With AM05, we obtain for SrCaZnGa (F-43m) a calculated band-gap energy of 0.0 eV.
Calculations on orthorhombic Ge$_{5}$Si$_{2}$C (No. 35) (at 12 GPa) with HSE06 (remark: without LO-TO splitting) yield a highest-frequency Γ mode without LO–TO splitting of 698 cm⁻¹.